First-principles data

According to DFT (LDA), the (11-20) facet of Ge2SiC in R3m, No. 160 (3.5 Å thick layer) has an EA of 4.32 eV. According to PW91, a slab cut parallel to the (001) plane of ScLuO3 (~12 Å thick, indexed on the ordered crystal's axes) has an EA of 2.08 eV. According to HSE03, a 2D form of PtS2 in P-3m1, No. 164 (4-layer) has an EA of 4.91 eV. At the DFT-PBE level, the (0 1 0) facet of NaBiS2 in Fdd2, No. 43 (8.7 Å thick layer) shows an EA of 3.83 eV. In experiments on GaN (P63mc), the electron affinity is 4.1 eV (n-type). According to DFT-PBE, the (110) surface of zinc-blende GaN in F-43m (6.4 Å film) has an EA of 4.25 eV. At the DFT-HSE06 level, a slab cut parallel to the (11-20) plane of Ta2AsP (~10 Å thick, outermost As replaced by Bi) (remark: doubtful: the step to a band edge, which was taken from another method's bands, may not hold here) shows an EA of 4.14 eV. Experimentally, HfO2 (phase not stated) has an electron affinity of 2.7 eV. At the DFT (LDA) level, the (1 0 0) facet of tetragonal HfO2 (7.1 Å thick layer) shows an EA of 2.43 eV. As measured, TiO2 (rutile, P42/mnm) has an electron affinity of 4 eV (single crystal, derived from Au barrier height, assuming effective mass 9 m0, Au Schottky barrier). According to DFT-PBEsol, the (010) surface of brookite TiO2 in Pbca (9.2 Å film) has an EA of 5.31 eV. At the HSE06@PBE level, the (11-20) surface of Li3As in P6/mmm (9.0 Å film) shows an EA of 2.78 eV. According to DFT-PBEsol, the (1 1 0) facet of chalcopyrite CdGeAs2 (4.2 Å thick layer) has an EA of 4.38 eV. According to WC, the (11-20) surface of Mg2Zn2S3Se in P3m1 (3.9 Å film) has an EA of 3.10 eV. According to DFT-PBEsol, a 2D form of PbGeS3 has an EA of 3.69 eV. At the DFT-PBEsol level, the (1 0 0) facet of ScNbO4 in Pmn21, No. 31 (10.2 Å thick layer) shows an EA of 4.42 eV. At the LAK level, the (0 1 0) facet of GaAl2PAs2 in Imm2, No. 44 (12.0 Å thick layer) shows an EA of 3.92 eV. According to DFT-PBE, the (001) surface of HfZrO4 in P21 (10.6 Å film) has an EA of 1.64 eV. Experiment gives SiO2 (amorphous) an electron affinity of 0.9 eV (300 K, approximate). At the optB86b-vdW level, the (1 0 0) facet of α-cristobalite SiO2 (12.7 Å thick layer) shows an EA of 5.20 eV.